Simulation summary

Compound, Case, Functional, Remark, "Δd_9,10/d_bulk (cation layers counted from the positive-polarization face) [%]", "Δd_10,11/d_bulk (cation layers counted from the positive-polarization face) [%]", "Δd_11,12/d_bulk (cation layers counted from the positive-polarization face) [%]", "Δd_12,13/d_bulk (cation layers counted from the positive-polarization face) [%]"
a free-standing (101) film of 16 cation layers cut from polar orthorhombic (Pca21) Hf0.5Zr0.5O2, "polar axis c, Hf and Zr in alternate planes, bare", r2SCAN+rVV10, this method missed its lab check; it may have no barrier to the lower form; only metastable, 0.8, 1.1, 2.0, -0.5